Computed values

When a Si vacancy with added 3 H near the interface of pseudomorphic Si0.75Ge0.25 on Si(001) (in the silicon, 3.4 Å away from interface 1) is calculated with HISS (remark: one site in one model; not checked against measurements), the binding energy (positive if bound) relative to 3 free H atoms (charge +1 before and after) is 9.59 eV, the binding energy (positive if bound) relative to 3 free H atoms (charge -1 before and after) is 9.46 eV, the binding energy (positive if bound) relative to 3 free H atoms (Fermi level at the VBM of Si0.75Ge0.25) is 9.61 eV and the binding energy (positive if bound) relative to 3 free H atoms (Fermi level at the CBM of Si0.75Ge0.25) is 9.22 eV.
When an O atom (bonded to 3 Ga; 2.80 Å from the defect) at an O vacancy holding one H (charge -1; as H on metal; the missing O was bonded to 3 Ga; nearest metals Ga at 1.4 Å, Ga at 1.5 Å, Ga at 2.6 Å, Ga at 2.8 Å and Ga at 3.4 Å) in Ga2O3 in the amorphous phase is calculated with r²SCAN (remark: such values missed their lab check; a learned potential made the glass; the structure isn't a minimum in HSE06; metals trap two of the electrons), the quadrupole coupling C_Q of ¹⁷O is 6.75 MHz and the field-gradient asymmetry η is 0.12.
We ran B3LYP-D4/C-PCM on the aqueous cleavage of the Ti-N bond of TiF3-NHTi(OH)3 (a cluster model of the oxidised surface of a nitride of Ti) by F⁻ (3 further explicit waters, etchant at 1 mol/L, a path on which the metal first binds the new group) (remark: this method missed its lab check; the metal has fewer neighbors than in many solids, so may react far more easily than its film; the metal may hold too few waters; ωB97M-V's barriers on metals are below measured ones; forms with a further bridge, which can be much lower, were left out) and found that its Gibbs energy rise at 25 °C (between the two points that set ωB97M-V's barrier) is 24.2 kJ/mol.
When HF2⁻-induced Ge-H bond rupture in the GeH2(SiH3)-H cluster of SiGe, with NH4⁺, in water (direct mechanism with no adduct intermediate, 3 additional explicit waters, preformed etchant complex at 1 mol/L) is calculated with ωB97M-V/SMD//B3LYP-D4 (remark: this method missed its lab check), the Gibbs energy of the reactant complex relative to the separated reactants (25 °C) is 28.2 kJ/mol, the Gibbs energy of the transition state relative to the separated reactants (Ge-F forms, Ge-H breaks and H transfer, 25 °C) is 131.4 kJ/mol and the Gibbs energy of the product complex relative to the separated reactants (25 °C) is 18.7 kJ/mol.